| Compound | Space group | System | Functional | Remark | Result |
|---|---|---|---|---|---|
| α-Al₂O₃ | #167 | C_Al-Hᵢ complex | HSE06 | C_Al–H_i(+2) may not be converged | ε(2+/0) − Ev 3.44 eV; Ec − ε(2+/0) 4.67 eV |
| shandite-type Co₃InSnS₂ | - | N_S center, in the growth limit that most favours this defect | r2SCAN with HSE06 band edges | - | formation energy at the VBM for charge state +1 1.62 eV; formation energy at the VBM for charge state 0 1.85 eV; formation energy at the VBM for charge state -1 2.32 eV |
| beta-Ga2O3 | C2/m | Li on Ga's site next to Zr on Ga's site | HSE06 | - | total magnetic moment in charge state +1 2 μ_B; total magnetic moment in charge state 0 1 μ_B; total magnetic moment in charge state -1 0 μ_B |
| anatase (TiO₂) | - | Al_Ti-F_O complex | HSE06 | - | binding energy of the complex (energy cost of separating the pair) for Fermi energy at mid-gap 0.24 eV; binding energy of the complex (energy cost of separating the pair) for Fermi energy at the conduction band edge 0.24 eV; binding energy of the complex (energy cost of separating the pair) for neutral defects 3.14 eV |
| MgCoBO4 | Pnma | N on O's site, site 4c at 0.42 0.25 0.25 | r2SCAN with HSE06 band edges | - | zero-phonon line for hole capture in charge state -1 2.88 eV; lattice reorganization energy λ (h⁺ capture, initial q = -1) 0.57 eV; average phonon energy for hole capture in charge state -1 88 meV; lower-bound estimate of the Huang–Rhys parameter S for hole trapping in charge state -1 6.5; crossing-point barrier for nonradiative multiphonon hole capture by the center in charge state -1 2.32 eV; photoluminescence peak energy for radiative recombination of a valence-band hole with the defect in charge state -1 2.30 eV |
| (101)-oriented orthorhombic Rb₂Pt(CN)₄ surface | #74 | terminated by N over Rb, from the bulk band edges | HSE06 | - | valence band maximum below the vacuum level 6.69 eV |
| tetragonal HfZrO₄ (hafnium zirconium oxide) | #115 | V_Hf center, in the growth limit that most favours this defect | r2SCAN with HSE06 band edges | - | formation energy at the VBM for charge state +4 -0.34 eV; formation energy at the VBM for charge state +3 1.08 eV; formation energy at the VBM for charge state +1 4.05 eV; formation energy at the VBM for charge state 0 5.86 eV; formation energy at the VBM for charge state -1 7.61 eV; formation energy at the VBM for charge state -2 9.70 eV |
| cubic C | #227 | B_C-Si_C complex | r2SCAN | - | E(d = 2.52 Å) − E(nearest pair) for q = -1 (lowest found) -1.40 eV; E(d = 2.95 Å) − E(nearest pair) for q = -1 (lowest found) -1.36 eV; E(d = 3.56 Å) − E(nearest pair) for q = -1 (lowest found) -1.28 eV |